Within r2SCAN meta-GGA, intermetallic Ti4CdCu [Cmmm] is found to have a volume of 17 Å^3/atom.
A two-dimensional structure of Zr2Se3Te [C2/m] (1 layer) was studied in vdW-DF-C09, where its ionization potential (IP) equals 5.2 eV.
The (100) surface of VNbO4 [P-421m] (4.7 Å film) was studied in r2SCAN meta-GGA, where its electron affinity χ equals 5.0 eV.
The neutral V(H) defect in fcc plutonium dihydride (24-atom cell) was studied in MVS (remark: not the ground state), where its near-Fermi-level density of states (DOS, window half-width ≈ 0.4 eV) equals 0.552 states/eV per atom, its spin polarization P close to the Fermi level equals 44.95 %, its total magnetic moment per cell equals 39.05 μ_B and its largest on-site spin moment equals 4.845 μ_B.
iridium rhodium phosphide (IrRh3P8) [P1] was studied in v2-sregTM (remark: doubtful), where its hole effective mass (harmonic mean over directions) equals 0.315 m₀.
Cd8S5SeTe2 [Pmm2] was studied in HSE06 hybrid DFT, where its computed width of the largest electronic gap close to E_F equals 1.397 eV and its computed gap between the highest occupied and lowest unoccupied levels equals 1.397 eV.
intermetallic VW2 [I4/mmm] was studied in DFT-LDA, where its near-Fermi-level density of states (DOS, window half-width ≈ 0.4 eV) equals 0.517 states/eV per atom.
intermetallic Ta3Ti2Ru7 [P-3m1] was studied in DFT (PBEsol), where its near-Fermi-level density of states (DOS, window half-width ≈ 0.4 eV) equals 1.111 states/eV per atom.
Within r2SCAN+D3(BJ)-ATM, the S(P) defect (site 2 of 2) in Ga6P5As [P31m] (1 in 15) (remark: doubtful) is found to have a substitution energy E_sub of 0.5 eV.
lanthanum palladium germanide (LaPdGe2) [Cmcm] was studied in SCAN+rVV10, where its near-Fermi-level density of states (DOS, window half-width ≈ 0.4 eV) equals 0.394 states/eV per atom.
The neutral V(Rh) defect (5-fold site) in calcium rhodium aluminum silicide (Ca2Rh3AlSi4) [P-4m2] (30-atom cell) was studied in r2SCAN meta-GGA, where its near-Fermi-level density of states (DOS, window half-width ≈ 0.4 eV) equals 0.438 states/eV per atom.
The (001) facet of aluminum molybdenum oxide (Al2MoO6) [P4_2/mnm] (17.1 Å film) was studied in DFT (PBEsol), where its ionization potential (IP) equals 5.2 eV.
The neutral V(Pd) defect (14-fold site) in intermetallic Sc2Pd3Sn2 [R3m] (28-atom cell, from the pure elements) was studied in PET-OMat-S (machine-learned potential), where its formation energy equals 1.1 eV.
The Cd(Hf) defect in monoclinic hafnium dioxide (12.5% Cd) was studied in DFT-LDA, where its total magnetic moment per cell equals 2 μ_B and its largest on-site spin moment equals 0.330 μ_B.
The (110) surface of Co3Pt4Cu [P4/mmm] (7.6 Å film) was studied in optB88-vdW, where its E_vac − E_F equals 5.2 eV.
Within HSE06+D3(BJ), PtTeSe4 [C2/m] is found to have a near-Fermi-level density of states (DOS, window half-width ≈ 0.4 eV) of 0.240 states/eV per atom.
Within PET-OMat-S (machine-learned potential), Al4BN4P [Cm] (remark: doubtful: the cell and its end members may not have kept one structure) is found to have a formation energy referenced to the Imm2 phases of B5N4P and Al5N4P of 177.1 meV/atom.
The neutral Y(Ru) defect in intermetallic Y4RuIr2 [R-3m] (28-atom cell) was studied in r2SCAN meta-GGA, where its near-Fermi-level density of states (DOS, window half-width ≈ 0.4 eV) equals 0.553 states/eV per atom.
A (100) surface slab of intermetallic Zr2Nb (about 8 Å thick, with Mo for the outermost Nb) was studied in DFT (PBEsol), where its E_vac − E_F equals 3.5 eV.
Within HSE12, intermetallic NiAuIn4(101) surface [P4/mmm] (3.7 Å film) is found to have a computed energy gap of 0.0 eV.
The (11-20) facet of strontium lanthanum copper antimonide (SrLaCu2Sb2) [P-3m1] (8.8 Å film) was studied in r2SCAN meta-GGA, where its near-Fermi-level density of states (DOS, window half-width ≈ 0.2 eV) equals 0.301 states/eV per atom.
Within r2SCAN meta-GGA, the Ge(Ga) defect (next to 1 Au and 2 Ga) in intermetallic Sc3Au2Ga4 [C2/m] (1 in 16) is found to have a length of lattice vector a of 10.04 angstrom, a b lattice parameter of 4.404 angstrom, a c lattice constant of 8.151 angstrom, an average distance from the dopant site to its 3 nearest neighbors of 2.569 angstrom and a change in average atomic volume of 0.144 %.
Within HSE06 hybrid DFT, vanadium tungsten silicide (V2WSi6) [C222] is found to have a near-Fermi-level density of states (DOS, window half-width ≈ 0.2 eV) of 0.262 states/eV per atom.
Within HISS, the (110) surface of MoCoGe4 [Pmc21] (9.5 Å film) is found to have a near-Fermi-level density of states (DOS, window half-width ≈ 0.2 eV) of 0.300 states/eV per atom.